DFT results

decomposition of surface-bound Ru(CH3C(O)CHC(CH2)O)(acac) to adsorbed ruthenium mono(acetylacetonate) and adsorbed CH3C(O)CHC(CH2)O on the ruthenium (10-15) surface, acac: acetylacetonate | harmonic transition-state theory on r²SCAN+rVV10//rev-vdW-DF2 (remark: the same calculation in rev-vdW-DF2 missed its lab check on barriers) | log10(k_1/s⁻¹), forward step, T = 200 °C: 2.6 | log10(k_1/s⁻¹), forward step, T = 300 °C: 4.5 | log10(k_1/s⁻¹), forward step, T = 400 °C: 5.9 | log10 of the backward rate constant in site⁻¹ s⁻¹ at 300 °C and unit coverages: 2.5